Substitutional Mg on the Zr site in orthorhombic hafnium zirconate [Cmmm, orthorhombic] was studied in DD-RSH-CAM, where its E(2+/+) - E_VBM equals 1.16 eV, its E_CBM - E(2+/+) equals 5.29 eV, its E(-/2-) - E_VBM equals 1.74 eV and its E_CBM - E(-/2-) equals 4.72 eV.

atomic hydrogen adsorbed on ruthenium (0001) with CH2CHCHCH2 preadsorbed at 2.0 per nm² (1.02 nm² cell) was studied in RPBE//rev-vdW-DF2 (remark: the same calculation in rev-vdW-DF2 missed its lab check on clean surfaces), where its formation energy referenced to gas-phase H2 equals -0.43 eV and its adsorption energy difference from the bare surface (positive if weaker) equals 0.05 eV.

A Ga atom (bonded to 5 O at 1.84 to 2.10 Å) in a-In–Ga–Zn–O with cation ratio In:Ga:Zn = 4:2:3 (defect-free, quenched sample 1) was studied in LAK on r²SCAN geometries (remark: such values missed their lab check; a learned potential made the glass; the sign means little, as η is near 1), where its ⁷¹Ga NMR quadrupolar coupling parameter C_Q equals 8.5 MHz.

The reaction O-Ti(NMe2)3* + H2O → O-Ti(NMe2)2(OH)* + HNMe2 (co-reactant's ligand exchange; following O-H* + Ti(NMe2)4 → O-Ti(NMe2)3* + HNMe2; the grafted Ti is bonded to two O of the surface) on amorphous InGaZnO4 with 6.9 OH per nm² (1.16 nm² cell) was studied in transition-state theory on rev-vdW-DF2//r²SCAN+rVV10 (remark: r2SCAN+rVV10 missed its lab check on barriers; a higher saddle may lie on the way; one patch of a glass that a learned potential made; the products lie above the transition state), where its log₁₀ of the first-order rate constant for reaction from the adsorbed state, in s⁻¹, at 400 °C equals 7.0.